Relaxed structures from a DFT study of C on Si's site near the interface of nitrided SiO2 on the polar faces of 4H-SiC

They can include metastable forms and reference structures, such as a clean host or a free molecule. Learned potentials proposed many of the starting structures, and made any amorphous part.

A periodic cell (C84H3N13O62Si121, charge -4), relaxed in r2SCAN:
283
Lattice="11.0972 0 0 -0.4268 11.089 0 -0.4669 -0.38 26.8402" pbc="T T T"
C 10.134 2.827 0.628
C 2.09 1.986 0.722
C 3.298 7.206 0.703
C 0.236 7.853 0.704
C 8.019 0.614 0.757
C 1.221 4.977 0.835
C 6.363 6.452 0.762
N 5.019 1.284 0.945
N 7.11 3.529 0.938
N 5.334 9.455 0.923
N 2.449 10.16 0.948
N 10.562 10.879 0.901
N 4.209 4.204 0.977
N 9.275 5.727 1
N 8.445 8.627 0.96
Si 7.088 9.869 1.163
Si 1.59 0.245 1.349
Si 9.733 1.06 1.29
Si 6.719 1.799 1.327
Si 0.768 3.241 1.349
Si 5.024 7.767 1.31
Si 2.008 8.463 1.345
Si 10.069 9.188 1.317
Si 3.797 2.502 1.387
Si 8.798 4.024 1.358
Si 5.868 4.695 1.412
Si 2.951 5.431 1.411
Si 8.082 6.975 1.434
Si 4.138 10.67 1.385
Si -0.142 6.162 1.468
C 1.597 0.309 3.247
C 9.71 1.057 3.209
C 6.718 1.78 3.242
C 0.745 3.252 3.243
C 5.001 7.679 3.221
C 2.005 8.422 3.241
C 10.151 9.161 3.228
C 7.128 9.899 3.196
C 3.731 2.519 3.274
C 8.855 3.991 3.256
C 5.875 4.747 3.289
C 2.889 5.487 3.282
C -0.105 6.207 3.318
C 7.996 6.957 3.302
C 4.147 10.658 3.271
Si 8.834 10.402 3.828
Si 6.302 0.048 3.863
Si 3.302 0.797 3.899
Si 0.311 1.527 3.874
Si 8.422 2.267 3.867
Si 5.448 3.009 3.9
Si 2.457 3.752 3.893
Si 10.555 4.478 3.9
Si 7.58 5.234 3.909
Si 4.596 5.975 3.905
Si 1.603 6.711 3.905
Si 9.704 7.46 3.912
Si 6.714 8.207 3.874
Si 3.725 8.929 3.874
Si 0.738 9.674 3.881
C 8.849 10.416 5.749
C 6.291 0.071 5.78
C 3.301 0.813 5.795
C 0.317 1.546 5.771
C 8.428 2.285 5.775
C 5.444 3.031 5.791
C 2.453 3.771 5.784
C 10.561 4.502 5.788
C 7.573 5.248 5.799
C 4.59 5.992 5.794
C 1.601 6.725 5.798
C 9.704 7.472 5.799
C 6.707 8.203 5.784
C 3.725 8.937 5.783
C 0.743 9.677 5.779
Si 1.593 0.314 6.406
Si 9.706 1.047 6.388
Si 6.721 1.796 6.409
Si 3.738 2.544 6.412
Si 0.746 3.273 6.399
Si 8.849 4.017 6.405
Si 5.864 4.759 6.422
Si 2.887 5.497 6.417
Si -0.116 6.238 6.411
Si 7.992 6.981 6.422
Si 5.009 7.715 6.421
Si 2.02 8.453 6.423
Si 10.129 9.202 6.411
Si 7.144 9.93 6.398
Si 4.157 10.67 6.414
C 1.597 0.328 8.289
C 9.704 1.063 8.275
C 6.719 1.823 8.302
C 3.743 2.565 8.295
C 0.749 3.297 8.284
C 8.845 4.046 8.281
C 5.862 4.781 8.314
C 2.889 5.521 8.3
C -0.118 6.263 8.292
C 7.996 7 8.319
C 5.005 7.733 8.315
C 2.016 8.47 8.319
C 10.133 9.218 8.309
C 7.141 9.95 8.296
C 4.154 10.685 8.312
Si 7.995 0.588 8.933
Si 5.012 1.329 8.94
Si 2.043 2.049 8.901
Si 10.113 2.801 8.875
Si 7.147 3.556 8.936
Si 1.177 5.053 8.908
Si 9.284 5.767 8.94
Si 8.425 8.735 8.941
Si -0.529 10.946 8.942
Si 4.157 4.292 8.956
Si 6.287 6.51 8.95
Si 3.299 7.247 8.966
Si 0.306 7.985 8.957
Si 5.434 9.46 8.951
Si 2.444 10.195 8.96
C 10.11 2.828 10.727
C -0.092 -0.108 10.85
C 7.999 0.615 10.825
C 5.009 1.354 10.832
C 2.053 2.066 10.764
C 7.152 3.588 10.829
C 1.177 5.09 10.776
C 9.29 5.79 10.844
C 8.428 8.768 10.841
C 4.16 4.317 10.869
C 6.29 6.537 10.85
C 3.295 7.26 10.867
C 0.296 8.009 10.863
C 5.428 9.475 10.852
C 2.437 10.208 10.865
Si 0.747 3.323 11.199
Si 9.717 1.142 11.441
Si 6.717 1.861 11.441
Si 1.622 0.391 11.523
Si 3.711 2.581 11.481
Si 8.882 4.048 11.45
Si 5.88 4.811 11.481
Si 2.849 5.535 11.513
Si -0.097 6.268 11.513
Si 8.01 7.038 11.45
Si 4.994 7.748 11.498
Si 1.999 8.481 11.503
Si 10.138 9.268 11.483
Si 7.129 9.991 11.458
Si 4.146 10.717 11.475
C 0.746 3.313 12.93
C 9.732 1.17 13.326
C 6.684 1.886 13.312
C 8.014 7.062 13.323
C 3.702 2.615 13.386
C 8.913 4.058 13.367
C 5.919 4.836 13.399
C 2.834 5.507 13.448
C 4.979 7.723 13.422
C 1.972 8.487 13.401
C 10.13 9.312 13.4
C 7.124 10.011 13.352
C 4.153 10.703 13.372
C 1.612 0.418 13.5
C -0.117 6.251 13.473
Si 8.418 2.362 13.879
Si 2.234 3.738 13.945
Si -0.368 4.382 13.937
Si 7.676 5.333 13.939
Si 3.692 8.982 13.943
Si 8.828 10.559 13.944
Si 6.261 0.165 13.956
Si 3.351 0.892 13.99
Si 0.359 1.807 13.97
Si 5.43 3.14 14.001
Si 4.563 5.973 14.048
Si 9.696 7.591 13.978
Si 6.708 8.267 13.976
Si 1.575 6.736 14.104
Si 0.728 9.765 14.097
C 0.735 3.298 15.25
O 8.407 2.22 15.525
H 6.713 8.262 15.459
O 3.651 0.989 15.629
O 7.944 5.471 15.57
O 3.494 8.931 15.577
O 8.56 10.742 15.582
N 6.314 0.446 15.71
O 4.583 5.749 15.701
N 9.524 7.814 15.706
N 5.403 3.158 15.778
N 1.619 6.813 15.912
N 0.75 9.462 15.863
Si 7.951 0.792 16.154
Si 5.058 1.51 16.29
H 0.717 3.283 16.341
Si 2.141 8.454 16.339
Si 8.953 6.375 16.461
Si 4.991 4.565 16.746
Si -0.622 8.841 16.749
O 10.308 5.509 16.832
Si 0.591 6.311 17.235
O 8.048 0.95 17.721
O 8.12 6.881 17.727
O 3.823 3.977 17.754
O 5.997 5.327 17.818
O 0.05 7.76 17.775
O 4.848 1.579 17.901
O 2.635 8.455 17.871
O 9.758 9.747 17.905
Si 6.772 6.558 18.55
Si 3.923 2.66 18.716
O 1.158 5.726 18.667
O 5.899 7.909 18.753
O 0.16 0.748 18.957
O 2.461 2.019 19.004
O 5.893 10.577 19.11
Si 7.559 0.528 19.183
O 1.942 10.457 19.333
Si 9.886 10.551 19.309
Si 2.478 8.936 19.396
Si 1.645 0.786 19.63
O 8.832 -0.213 19.83
Si 5.533 9.131 19.778
O 7.355 1.93 19.933
O 7.368 6.204 20.005
O 4.597 3.026 20.113
O 10.149 6.441 20.113
Si 0.697 6.463 20.081
O 3.945 8.975 20.081
O 1.474 7.905 20.16
O 8.801 4.157 20.486
Si 8.774 5.767 20.682
O -0.566 9.927 20.695
Si 7.894 2.947 21.08
O 6.405 9.075 21.123
O 1.404 0.869 21.237
O 1.163 5.672 21.424
Si 5.12 2.661 21.612
O 5.29 1.069 21.794
O 6.531 3.47 21.777
Si 0.488 -0.296 21.95
O 8.882 2.209 22.089
O 8.636 6.195 22.218
O 3.996 3.214 22.618
Si 6.702 9.61 22.645
O 8.053 -0.151 22.708
O 10.53 0.405 22.934
O 0.968 9.835 22.885
Si 1.334 5.726 23.043
Si 9.051 1.028 23.179
O 7.451 8.345 23.289
O 5.303 10.008 23.3
O 3.524 0.15 23.386
Si 5.137 0.465 23.368
Si 7.782 6.793 23.444
O 2.353 6.91 23.459
O 1.94 4.344 23.585
O 6.447 5.895 23.622
O -0.07 6 23.776
Si 3.342 3.64 24.016
Si 1.988 10.34 24.059
O 5.702 1.453 24.407
O 9.002 1.826 24.607
O 4.318 4.718 24.721
O 4.608 7.364 24.708
Si 5.365 5.932 24.812
O 8.683 6.66 24.762
Si 3.01 7.545 24.792
O 2.583 9.08 24.863
O 1.616 0.154 25.138
O 2.913 2.497 25.076
Si 10.084 5.966 25.095
O 0.326 2.426 25.207
O 7.677 10.387 25.337
O 9.775 4.376 25.364
Si 9.889 2.756 25.603
Si 1.661 1.67 25.693
O 2.543 6.707 26.111
O -0.272 7.01 26.139
O 6.187 5.897 26.196
C 7.059 10.336 26.364
H 0.789 4.634 26.584

A periodic cell (C84H3N13O62Si121, charge -3, net moment 1 μB), relaxed in r2SCAN:
283
Lattice="11.0972 0 0 -0.4268 11.089 0 -0.4669 -0.38 26.8402" pbc="T T T"
C 10.094 2.799 0.621
C 7.965 0.501 0.749
C 2.083 1.98 0.719
C 3.291 7.212 0.698
C 0.208 7.85 0.7
C 1.202 4.963 0.836
C 6.357 6.432 0.755
N 5.012 1.284 0.948
N 7.097 3.505 0.947
N 5.412 9.46 0.919
N 10.556 10.867 0.894
N 4.196 4.198 0.978
N 9.258 5.732 1
N 8.376 8.675 0.954
N 2.462 10.156 0.952
Si 9.748 1.032 1.31
Si 5.033 7.756 1.3
Si 1.999 8.46 1.346
Si 10.048 9.191 1.308
Si 1.595 0.248 1.352
Si 6.681 1.802 1.36
Si 3.78 2.501 1.386
Si 0.75 3.219 1.351
Si 8.787 4.019 1.358
Si 5.852 4.687 1.413
Si 2.941 5.429 1.41
Si 8.057 6.975 1.431
Si 7.096 9.852 1.394
Si 4.157 10.67 1.385
Si -0.154 6.158 1.471
C 1.589 0.304 3.246
C 9.692 1.052 3.216
C 0.737 3.25 3.247
C 4.996 7.684 3.22
C 1.998 8.418 3.241
C 10.139 9.159 3.225
C 6.713 1.778 3.257
C 3.724 2.515 3.276
C 8.851 3.989 3.256
C 5.869 4.747 3.29
C 2.881 5.484 3.283
C -0.115 6.207 3.321
C 7.987 6.963 3.301
C 7.13 9.913 3.276
C 4.15 10.652 3.271
Si 6.283 0.062 3.894
Si 3.296 0.79 3.896
Si 0.308 1.528 3.866
Si 8.416 2.274 3.876
Si 5.44 3.016 3.905
Si 2.45 3.754 3.892
Si 10.552 4.48 3.901
Si 7.577 5.232 3.907
Si 4.588 5.975 3.897
Si 1.596 6.708 3.899
Si 9.7 7.457 3.911
Si 6.704 8.194 3.9
Si 3.716 8.93 3.876
Si 0.737 9.67 3.88
Si 8.851 10.407 3.864
C 6.291 0.078 5.799
C 3.306 0.816 5.795
C 0.32 1.551 5.772
C 8.431 2.29 5.782
C 5.447 3.035 5.796
C 2.457 3.774 5.786
C 10.563 4.505 5.792
C 7.577 5.254 5.8
C 4.594 5.998 5.794
C 1.603 6.73 5.799
C 9.706 7.477 5.802
C 6.71 8.208 5.799
C 3.728 8.941 5.786
C 0.745 9.68 5.781
C 8.858 10.422 5.769
Si 1.597 0.317 6.402
Si 9.711 1.055 6.394
Si 6.724 1.805 6.417
Si 3.74 2.547 6.411
Si 0.75 3.278 6.4
Si 8.852 4.022 6.405
Si 5.868 4.765 6.421
Si 2.889 5.502 6.413
Si -0.112 6.242 6.409
Si 7.997 6.983 6.425
Si 5.008 7.719 6.426
Si 2.022 8.455 6.423
Si 10.136 9.201 6.418
Si 7.146 9.936 6.41
Si 4.154 10.672 6.42
C 1.598 0.327 8.289
C 9.706 1.065 8.281
C 6.72 1.824 8.309
C 3.744 2.564 8.297
C 0.751 3.297 8.288
C 8.845 4.047 8.284
C 5.863 4.782 8.316
C 2.89 5.52 8.3
C -0.118 6.263 8.293
C 7.997 6.999 8.322
C 5.004 7.734 8.321
C 2.017 8.469 8.325
C 10.134 9.217 8.316
C 7.142 9.95 8.307
C 4.152 10.685 8.319
Si 7.998 0.59 8.937
Si 5.011 1.329 8.943
Si 2.044 2.046 8.9
Si 10.114 2.802 8.876
Si 7.146 3.556 8.938
Si 1.177 5.053 8.904
Si 9.284 5.766 8.941
Si 8.427 8.733 8.947
Si -0.528 10.945 8.943
Si 4.157 4.29 8.955
Si 6.287 6.509 8.952
Si 3.299 7.242 8.966
Si 0.307 7.981 8.959
Si 5.433 9.458 8.953
Si 2.442 10.194 8.962
C 10.106 2.82 10.728
C -0.092 -0.117 10.849
C 7.999 0.61 10.83
C 5.005 1.346 10.837
C 2.053 2.054 10.765
C 7.151 3.58 10.831
C 1.176 5.082 10.771
C 9.288 5.784 10.845
C 8.427 8.76 10.845
C 4.159 4.31 10.869
C 6.29 6.529 10.851
C 3.293 7.251 10.871
C 0.294 7.997 10.869
C 5.426 9.466 10.855
C 2.435 10.203 10.872
Si 0.746 3.315 11.192
Si 9.721 1.131 11.439
Si 6.713 1.855 11.442
Si 8.882 4.046 11.448
Si 1.615 0.383 11.524
Si 3.713 2.578 11.481
Si 5.88 4.805 11.482
Si 2.85 5.527 11.511
Si -0.101 6.259 11.512
Si 8.008 7.031 11.452
Si 4.996 7.74 11.498
Si 1.997 8.474 11.505
Si 10.137 9.262 11.485
Si 7.13 9.985 11.46
Si 4.149 10.71 11.476
C 0.751 3.315 12.922
C 9.735 1.167 13.323
C 6.691 1.886 13.313
C 8.018 7.059 13.323
C 3.707 2.613 13.388
C 8.916 4.056 13.363
C 5.921 4.836 13.398
C 2.836 5.506 13.447
C 4.982 7.724 13.422
C 1.977 8.484 13.4
C 10.135 9.311 13.4
C 7.126 10.008 13.352
C 4.156 10.704 13.373
C 1.616 0.416 13.504
C -0.114 6.251 13.472
Si 8.423 2.361 13.887
Si 2.236 3.737 13.943
Si -0.363 4.38 13.933
Si 7.679 5.332 13.941
Si 3.694 8.981 13.949
Si 8.828 10.556 13.939
Si 6.268 0.165 13.958
Si 3.355 0.891 14.002
Si 0.364 1.816 13.958
Si 5.438 3.141 14.003
Si 4.566 5.973 14.049
Si 9.698 7.59 13.984
Si 6.712 8.265 13.978
Si 1.578 6.734 14.11
Si 0.734 9.758 14.099
C 0.741 3.303 15.244
O 8.42 2.22 15.528
H 6.717 8.261 15.46
O 3.667 0.992 15.634
O 7.955 5.469 15.567
O 3.496 8.935 15.578
O 8.575 10.742 15.575
N 6.326 0.447 15.708
O 4.587 5.747 15.697
N 9.525 7.813 15.705
N 5.413 3.16 15.776
N 1.623 6.812 15.909
N 0.753 9.46 15.862
Si 7.965 0.789 16.155
Si 5.075 1.513 16.297
H 0.722 3.287 16.335
Si 2.146 8.45 16.343
Si 8.96 6.373 16.464
Si 5.001 4.568 16.748
O 10.318 5.507 16.819
Si -0.621 8.841 16.75
Si 0.597 6.309 17.237
O 8.07 0.942 17.718
O 8.131 6.878 17.729
O 3.835 3.979 17.752
O 6.009 5.332 17.813
O 0.057 7.761 17.77
O 4.871 1.587 17.905
O 2.65 8.428 17.868
O 9.75 9.745 17.899
Si 6.778 6.564 18.55
Si 3.93 2.661 18.713
O 1.159 5.726 18.669
O 5.905 7.916 18.738
O 0.169 0.745 18.938
O 2.467 2.013 18.964
O 5.903 10.582 19.1
Si 7.568 0.531 19.18
O 1.954 10.447 19.287
Si 9.892 10.554 19.301
Si 2.492 8.93 19.389
Si 1.662 0.777 19.595
O 8.845 -0.195 19.839
Si 5.545 9.136 19.769
O 7.347 1.941 19.912
O 7.368 6.22 20.008
O 4.582 3.018 20.121
Si 0.699 6.468 20.083
O 10.15 6.456 20.112
O 3.958 8.981 20.077
O 1.486 7.905 20.159
O 8.803 4.167 20.456
Si 8.777 5.775 20.675
O -0.546 9.92 20.673
Si 7.892 2.963 21.05
O 6.434 9.081 21.104
O 1.448 0.852 21.205
O 1.156 5.674 21.426
Si 5.128 2.67 21.615
O 5.323 1.084 21.817
O 6.535 3.488 21.759
Si 0.523 -0.302 21.918
O 8.879 2.216 22.055
O 8.637 6.175 22.22
O 4.019 3.213 22.638
Si 6.716 9.603 22.632
O 8.084 -0.168 22.743
O 10.564 0.427 22.881
O 0.981 9.832 22.874
Si 1.329 5.723 23.043
Si 9.085 1.034 23.125
O 7.462 8.338 23.277
O 5.305 9.995 23.264
O 3.53 0.152 23.382
Si 5.146 0.451 23.374
Si 7.778 6.782 23.437
O 2.345 6.908 23.461
O 1.939 4.338 23.576
O 6.434 5.898 23.616
O -0.074 5.984 23.785
Si 3.339 3.644 24.02
Si 1.993 10.341 24.052
O 5.712 1.394 24.458
O 9.038 1.784 24.578
O 4.306 4.724 24.733
O 4.6 7.365 24.725
Si 5.359 5.934 24.812
O 8.671 6.648 24.762
Si 3.001 7.545 24.792
O 2.586 9.084 24.863
O 1.613 0.155 25.128
O 2.914 2.496 25.077
Si 10.07 5.951 25.094
O 0.328 2.433 25.217
O 9.75 4.359 25.361
O 7.3 10.148 25.442
Si 9.883 2.742 25.593
Si 1.663 1.669 25.69
C 7.553 0.035 26.102
O 2.522 6.713 26.111
O -0.292 6.997 26.143
O 6.191 5.886 26.192
H 0.771 4.623 26.585

A periodic cell (C84H3N13O62Si121, charge -2), relaxed in r2SCAN:
283
Lattice="11.0972 0 0 -0.4268 11.089 0 -0.4669 -0.38 26.8402" pbc="T T T"
C 7.849 0.535 0.593
C 10.049 2.811 0.585
C 2.028 2.008 0.719
C 6.311 6.458 0.738
C 3.238 7.21 0.698
C 0.162 7.867 0.686
C 1.148 4.98 0.829
N 4.937 1.307 0.93
N 7.034 3.526 0.903
N 8.318 8.704 0.917
N 5.345 9.479 0.881
N 2.402 10.175 0.936
N 10.503 10.885 0.86
N 4.141 4.219 0.967
N 9.209 5.75 0.974
Si 9.664 1.039 1.233
Si 1.535 0.266 1.34
Si 6.618 1.82 1.337
Si 0.693 3.24 1.346
Si 8.733 4.029 1.335
Si 4.978 7.773 1.287
Si 1.948 8.475 1.337
Si 9.997 9.21 1.279
Si 7.031 9.881 1.343
Si 3.721 2.527 1.397
Si 5.8 4.708 1.393
Si 2.883 5.441 1.418
Si 8.011 7.001 1.414
Si 4.091 10.685 1.378
Si -0.205 6.175 1.463
C 1.543 0.32 3.228
C 9.633 1.062 3.16
C 6.663 1.793 3.228
C 0.685 3.263 3.236
C 8.803 4.005 3.23
C 4.953 7.701 3.203
C 1.954 8.433 3.228
C 10.093 9.172 3.196
C 7.085 9.945 3.23
C 3.676 2.533 3.272
C 5.827 4.764 3.269
C 2.836 5.497 3.282
C -0.158 6.222 3.309
C 7.946 6.984 3.279
C 4.104 10.666 3.257
Si 0.252 1.535 3.841
Si 8.371 2.285 3.837
Si 8.811 10.425 3.835
Si 6.237 0.083 3.876
Si 3.251 0.806 3.886
Si 5.397 3.031 3.89
Si 2.403 3.766 3.889
Si 10.503 4.495 3.887
Si 7.537 5.252 3.889
Si 4.548 5.991 3.889
Si 1.552 6.724 3.89
Si 9.659 7.473 3.895
Si 6.665 8.214 3.871
Si 3.672 8.943 3.861
Si 0.69 9.684 3.863
C 8.822 10.433 5.745
C 6.258 0.089 5.78
C 3.272 0.825 5.783
C 0.282 1.561 5.751
C 8.398 2.3 5.755
C 5.416 3.048 5.781
C 2.423 3.785 5.78
C 10.529 4.516 5.778
C 7.544 5.266 5.782
C 4.562 6.009 5.783
C 1.57 6.741 5.789
C 9.672 7.489 5.786
C 6.678 8.225 5.775
C 3.695 8.951 5.773
C 0.711 9.69 5.765
Si 1.561 0.328 6.386
Si 9.676 1.065 6.374
Si 6.694 1.815 6.4
Si 3.709 2.557 6.399
Si 0.715 3.286 6.387
Si 8.818 4.031 6.387
Si 5.837 4.776 6.41
Si 2.857 5.512 6.403
Si -0.146 6.253 6.395
Si 7.965 6.995 6.407
Si 4.978 7.731 6.412
Si 1.99 8.466 6.411
Si 10.102 9.213 6.4
Si 7.115 9.949 6.394
Si 4.123 10.683 6.407
C 1.571 0.335 8.275
C 9.677 1.073 8.265
C 6.694 1.831 8.297
C 3.719 2.572 8.287
C 0.723 3.304 8.281
C 8.816 4.053 8.271
C 5.837 4.79 8.308
C 2.865 5.528 8.292
C -0.144 6.271 8.281
C 7.969 7.008 8.309
C 4.979 7.742 8.311
C 1.992 8.477 8.316
C 10.107 9.225 8.302
C 7.115 9.959 8.296
C 4.127 10.692 8.309
Si 7.972 0.598 8.925
Si 4.986 1.336 8.931
Si 2.02 2.052 8.886
Si 10.085 2.808 8.862
Si 7.12 3.563 8.928
Si 4.133 4.297 8.947
Si 1.152 5.062 8.891
Si 9.258 5.773 8.926
Si 6.262 6.515 8.944
Si 0.281 7.989 8.945
Si 8.401 8.74 8.933
Si 5.408 9.464 8.944
Si 2.417 10.203 8.949
Si -0.555 10.953 8.926
Si 3.276 7.25 8.957
C 10.085 2.824 10.718
C -0.113 -0.114 10.836
C 7.98 0.615 10.824
C 4.987 1.35 10.831
C 2.037 2.056 10.755
C 7.13 3.584 10.828
C 1.159 5.089 10.761
C 9.269 5.787 10.835
C 6.271 6.53 10.849
C 8.409 8.763 10.835
C 4.141 4.314 10.867
C 3.276 7.253 10.868
C 0.276 8.001 10.859
C 5.407 9.466 10.851
C 2.417 10.209 10.866
Si 0.728 3.32 11.169
Si 9.704 1.133 11.425
Si 6.695 1.859 11.437
Si 8.862 4.051 11.436
Si 7.991 7.035 11.444
Si 1.592 0.384 11.506
Si 3.699 2.582 11.473
Si 5.862 4.808 11.486
Si 2.835 5.53 11.505
Si -0.118 6.264 11.499
Si 4.979 7.738 11.499
Si 1.982 8.477 11.495
Si 10.12 9.264 11.47
Si 7.114 9.986 11.45
Si 4.135 10.712 11.466
C 0.743 3.323 12.899
C 9.731 1.166 13.319
C 6.683 1.885 13.313
C 8.011 7.06 13.319
C 7.121 10.005 13.346
C 3.698 2.611 13.391
C 8.907 4.058 13.357
C 5.913 4.833 13.415
C 4.974 7.714 13.434
C 1.972 8.486 13.392
C 10.13 9.311 13.388
C 4.149 10.706 13.366
C 1.606 0.418 13.501
C 2.83 5.501 13.457
C -0.121 6.253 13.467
Si 6.269 0.16 13.948
Si 0.359 1.827 13.92
Si 8.416 2.362 13.884
Si 2.223 3.734 13.925
Si -0.372 4.381 13.914
Si 7.676 5.335 13.942
Si 3.691 8.981 13.94
Si 8.824 10.551 13.929
Si 3.35 0.887 14.009
Si 5.431 3.135 14.012
Si 9.693 7.593 13.973
Si 6.707 8.262 13.977
Si 4.558 5.957 14.085
Si 1.574 6.738 14.101
Si 0.73 9.756 14.085
C 0.728 3.297 15.221
O 8.421 2.217 15.527
H 6.723 8.263 15.461
O 3.676 0.975 15.642
O 7.971 5.478 15.569
O 3.502 8.946 15.571
O 8.597 10.737 15.572
N 6.346 0.423 15.703
O 4.57 5.683 15.743
N 9.539 7.819 15.699
N 5.407 3.131 15.798
N 1.64 6.822 15.902
N 0.758 9.468 15.852
Si 7.981 0.78 16.149
Si 5.093 1.474 16.299
H 0.705 3.274 16.312
Si 2.152 8.466 16.33
Si 8.991 6.373 16.454
Si -0.604 8.84 16.745
Si 5.069 4.53 16.799
O 10.349 5.499 16.793
Si 0.617 6.31 17.219
O 8.104 0.94 17.718
O 6.125 5.332 17.783
O 8.214 6.884 17.754
O 0.069 7.753 17.765
O 4.946 1.491 17.915
O 2.651 8.469 17.861
O 9.81 9.751 17.919
O 4.072 3.931 17.984
Si 6.85 6.562 18.544
O 1.179 5.73 18.656
O 5.942 7.893 18.717
Si 4.073 2.53 18.819
O 0.221 0.766 18.921
O 2.537 2.029 18.92
O 5.951 10.555 19.095
Si 7.627 0.489 19.17
O 2.01 10.478 19.347
Si 9.97 10.564 19.313
Si 2.515 8.944 19.387
Si 1.713 0.823 19.571
Si 5.577 9.106 19.737
O 8.909 -0.225 19.838
O 7.367 1.856 19.974
O 7.405 6.228 20.024
Si 0.715 6.48 20.059
O 10.164 6.459 20.12
O 3.993 8.969 20.064
O 1.502 7.918 20.15
O 4.663 2.498 20.326
O 8.832 4.121 20.334
Si 8.811 5.719 20.648
O -0.435 9.998 20.711
Si 7.97 2.936 21.021
O 6.47 9.07 21.074
O 1.509 0.997 21.177
O 1.164 5.686 21.405
Si 5.27 2.589 21.833
O 6.623 3.497 21.753
Si 0.675 -0.199 21.919
O 8.992 2.221 22.025
O 8.654 5.942 22.231
O 5.748 1.219 22.585
Si 6.939 9.538 22.553
O 8.205 -0.169 22.673
O 4.103 3.185 22.744
O 1.31 10.045 22.805
O -0.403 0.439 22.926
Si 1.31 5.739 23.017
Si 9.204 1.036 23.098
O 7.787 8.297 23.079
Si 7.842 6.722 23.382
O 5.567 9.802 23.365
O 1.933 4.343 23.519
O 2.336 6.909 23.45
O 6.386 6.039 23.572
Si 5.493 0.172 23.812
O -0.08 5.995 23.778
O 3.901 0.113 23.955
Si 3.316 3.712 24.042
Si 2.108 10.383 24.184
O 9.022 1.778 24.551
O 4.302 4.799 24.71
Si 5.343 6.03 24.801
O 8.645 6.601 24.755
O 4.542 7.436 24.754
Si 2.933 7.514 24.822
O 2.446 9.027 24.954
O 1.625 0.225 25.115
O 2.92 2.554 25.099
Si 10.064 5.949 25.095
O 0.316 2.455 25.172
O 6.223 0.566 25.268
O 9.737 4.357 25.331
O 7.593 10.273 25.344
Si 9.874 2.751 25.581
Si 1.645 1.728 25.71
C 7.269 -0.081 25.937
O 2.484 6.637 26.109
O -0.317 7.016 26.125
O 6.173 5.938 26.171
H 0.731 4.644 26.579
